DFT results

Q: What does PBEsol give for the (001) surface of C [Ia-3] (4.5 Å film, hydrogen-capped)?
A: The E_vac − E_CBM is 1.1 eV.

Q: What does PBEsol give for a two-dimensional (2D) nanosheet of Sn3ZnO4 (remark: doubtful)?
A: The E_vac − E_CBM is 2.4 eV.

Task: estimate the PBEsol result for the (110) surface of β-HgS [F-43m] (22.9 Å film).
Answer: E_vac − E_CBM 5.4 eV

Task: estimate the PW91 result for a two-dimensional (2D) nanosheet of WSSe (remark: doubtful).
Answer: E_vac − E_CBM 4.3 eV